crystal  symmetry  theory  result
lithium barium calcium iodide (Li₂BaCaI₆)  No. 38  r²SCAN  energy relative to competing phases 46 meV atom⁻¹
Rb3LaF6  R3  r²SCAN  energy relative to competing phases 51 meV atom⁻¹
intermetallic VCoNi₅  No. 8  r²SCAN  energy relative to competing phases 48 meV atom⁻¹; cohesive energy (E_coh) 4.75 eV per atom; DOS at E_F 0.83 per eV per atom
Rb2NaAu3Bi2  P2/m  r²SCAN+rVV10  energy relative to competing phases 21 meV atom⁻¹
La2PdSe4  I4/mmm  r²SCAN+rVV10  energy relative to competing phases 59 meV atom⁻¹; cohesive energy (E_coh) 5.12 eV per atom
La3TlGe  P63/mmc  r²SCAN  energy relative to competing phases 76 meV atom⁻¹; DOS at E_F 0.46 per eV per atom
sodium silver iodide (NaAgI₂)  No. 123  r²SCAN  energy relative to competing phases 37 meV atom⁻¹
Cl3 Mg1 Se1 Ti1  No. 156  r²SCAN+U+rVV10  energy relative to competing phases 28 meV atom⁻¹
intermetallic LuZr₂Ga₃  No. 63  r²SCAN  energy relative to competing phases 14 meV atom⁻¹; cohesive energy (E_coh) 4.74 eV per atom; DOS at E_F 0.52 per eV per atom
red lead  No. 12  r²SCAN+rVV10  energy relative to competing phases 30 meV atom⁻¹
B2 Mo4 Nb1 Si1  No. 140  r²SCAN  energy relative to competing phases 27 meV atom⁻¹
potassium copper fluoride (KCuF₄)  No. 12  r²SCAN  energy relative to competing phases -10 meV atom⁻¹
cesium manganese iron antimonide (Cs₃Mn₄Fe₂Sb₆)  No. 12  r²SCAN  energy relative to competing phases 24 meV atom⁻¹; DOS at E_F 0.58 per eV per atom
sodium tungsten technetium oxide (Na₂WTcO₆)  No. 14  r²SCAN  energy relative to competing phases 16 meV atom⁻¹
nickel manganese selenide (NiMnSe₂)  No. 164  r²SCAN  energy relative to competing phases 6 meV atom⁻¹
F4 Mo1 O6 V2  No. 4  r²SCAN+rVV10  energy relative to competing phases 45 meV atom⁻¹
lithium vanadium oxide (Li₃V₇O₁₀)  No. 1  r²SCAN+U  energy relative to competing phases 4 meV atom⁻¹
vanadium rhenium boride (VReB)  No. 63  GGA-PBE  energy relative to competing phases 24 meV atom⁻¹
As2 S2 Se1  No. 36  r²SCAN+rVV10  energy relative to competing phases 38 meV atom⁻¹
strontium iron oxide (Sr₄Fe₄O₁₁)  No. 123  r²SCAN+U  energy relative to competing phases 17 meV atom⁻¹
cadmium indium aluminum telluride (CdInAlTe₄)  No. 7  r²SCAN  energy relative to competing phases 3 meV atom⁻¹
B1 Br1 F4 Mg1  No. 15  r²SCAN  energy relative to competing phases 26 meV atom⁻¹
titanium zinc boride (Ti₂ZnB₂)  No. 65  r²SCAN  energy relative to competing phases 8 meV atom⁻¹
titanium vanadium molybdenum oxide (TiVMo₂O₆)  No. 146  r²SCAN+U+rVV10  energy relative to competing phases 25 meV atom⁻¹